DFT results

## Ag3Ca3P2As [P-62m, No. 189], (10-10) face, 18.1 Å slab
PBEsol+D3(BJ) results
electron affinity: 2.39 eV

## CdBi2S4 [I-42d, No. 122]
PBE+D3 results
V/N: 26.4 Å³/atom